Simulation summary

We ran r2SCAN on Ni2TaSi (space group P4mm) and found that its density of states within about 0.2 eV of the Fermi energy is 0.704 states/eV per atom and its average Fermi velocity is 3.748 10⁵ m/s. When Ag3HBr2 (space group P-3m1) is calculated with RPBE, the ΔH$_f$ is -0.08 eV per atom. We ran PW91 on BaMgS$_2$ (space group No. 166) and found that its volume is 24.9 Å^3/atom. When SiSn (space group Imm2) (+2.4% biaxial strain in the (001) plane, other dimensions held) is calculated with LDA, the computed bandgap energy is 0.00 eV. When HfMoN$_2$ (space group No. 164) (P$\bar{3}$m1 ordering, 8% unlike pairs) is calculated with SCAN, the density of states within about 0.4 eV of the Fermi energy is 0.399 states/eV per atom. When ScBa2TaO6 (space group P4/mmm) (P4/mmm order with 67% unlike pairs) is calculated with PBEsol, the ρ is 7.166 g/cm^3, the mean nearest-neighbour (NN) spacing is 2.179 Å, the cell length a is 5.817 Å and the lattice parameter c is 4.085 Å. We ran vdW-DF on In3GaTe4 (space group I422) and found that its m$_h$* (harmonic average over directions) is 0.529 m_e. When BC$_2$N (space group No. 17) (+2% axial strain in the [001] direction) is calculated with PBEsol, the cell length a is 3.572 Å, the b is 3.624 Å, the lattice parameter c is 3.659 Å, the ρ is 3.425 g/cm^3, the mean nearest-neighbour (NN) spacing is 1.555 Å and the min. B–1NN distance is 1.578 Å. We ran r2SCAN on Sr2HfNbO6 (space group P4/mmm, No. 123) (remark: doubtful: it includes the strain energy of another functional's geometry) and found that its ΔH$_f$ is -3.35 eV per atom. When Ga2SbBi (space group P4mm) is calculated with PBE+D3(BJ) (remark: doubtful), the density of states within about 0.2 eV of the Fermi energy is 0.260 states/eV per atom. When Ba2TiMoO6 (space group Fm-3m, No. 225) is calculated with r2SCAN, the ΔH$_f$ is -3.02 eV per atom. When Ti$_3$Cr$_2$N$_5$ (space group No. 12) (+1.6% isotropic strain within the (010) plane) is calculated with rVV10, the density of states within about 0.2 eV of the Fermi energy is 0.397 states/eV per atom, the spin polarization near E$_F$ is -17.06 % and the largest on-site spin moment is 2.182 μB. We ran PBEsol+U on vanadium dioxide (VO$_2$) (space group No. 102) (remark: not the ground state; doubtful: the cell isn't fully relaxed) and found that its largest on-site spin moment is 0.993 μB. We ran PBE on ScInGa$_2$O$_6$ (space group No. 146) (+1% isotropic strain within the (0001) plane) and found that its computed bandgap energy is 2.43 eV. When 1T-platinum diselenide (space group No. 164) ((0001) biaxial strain, ε$_∥$ = +2.4%, ε$_⊥$ = 0) is calculated with optB88-vdW (remark: doubtful: it relaxed to a cell whose proportions differ from the given one's by over 8%; without LO-TO splitting), the ω$_{max}$(Γ) is 209 cm^-1. We ran PBE on Sn$_3$Ge$_4$Te$_7$ (space group No. 12) and found that its ΔH$_f$ is -0.16 eV per atom.